Simulation summary

- C10H8ClCuN2S (P-1): r2SCAN and r2SCAN+rVV10 electronic permittivity 3.73, ionic permittivity 0.76, refractive index 1.93, birefringence 0.281, reflectance below the gap 0.101, electronic polarisability 28.3 Å³ per formula unit
- Rb2NaCrF6 (Fm-3m): HSE06 electronic permittivity 2.14, refractive index 1.46, birefringence 0.000, reflectance below the gap 0.035, electronic polarisability 9.74 Å³ per formula unit
- CaAu2S2 (I4_1/amd): HSE06 electronic permittivity 6.53, refractive index 2.56, birefringence 0.039, reflectance below the gap 0.191, electronic polarisability 17.3 Å³ per formula unit
- antifluorite dilithium telluride (Fm-3m): r2SCAN electronic permittivity 4.56, ionic permittivity 3.55, refractive index 2.14, birefringence 0.000, reflectance below the gap 0.131, electronic polarisability 8.94 Å³ per formula unit
- NiP2Se6 (C2): r2SCAN and r2SCAN+rVV10 electronic permittivity 16.4, ionic permittivity 1.34, refractive index 4.05, birefringence 1.331, reflectance below the gap 0.365, electronic polarisability 42.1 Å³ per formula unit
- SrLaGa3O7 (Cmm2): HSE06 electronic permittivity 3.25, refractive index 1.80, birefringence 0.038, reflectance below the gap 0.082, electronic polarisability 17.7 Å³ per formula unit; vs measured: SrLaGa3O7 (melilite, P-421m): refractive index = 1.82 (single crystal, at 633 nm, Pr-doped)
- ZnAlBS4 (I-4): r2SCAN electronic permittivity 5.15, ionic permittivity 2.57, refractive index 2.27, birefringence 0.006, reflectance below the gap 0.151, electronic polarisability 18.2 Å³ per formula unit
- Rb2KMoF6 (Fm-3m): HSE06 electronic permittivity 2.07, refractive index 1.44, birefringence 0.000, reflectance below the gap 0.032, electronic polarisability 11.8 Å³ per formula unit
- Cs2AgNbSe4 (Fddd): HSE06 electronic permittivity 4.28, refractive index 2.07, birefringence 0.257, reflectance below the gap 0.121, electronic polarisability 34.4 Å³ per formula unit
- La2MnGaO6 (P21/c): HSE06 electronic permittivity 4.73, refractive index 2.17, birefringence 0.132, reflectance below the gap 0.137, electronic polarisability 16.0 Å³ per formula unit
- beta-sodium disulphide: r2SCAN electronic permittivity 3.73, ionic permittivity 3.23, refractive index 1.93, birefringence 0.363, reflectance below the gap 0.101, electronic polarisability 10.0 Å³ per formula unit
- Ca2SnMoO6 (P2_1/c): r2SCAN and HSE06 electronic permittivity 4.39, ionic permittivity 14.5, refractive index 2.09, birefringence 0.020, reflectance below the gap 0.125, electronic polarisability 15.4 Å³ per formula unit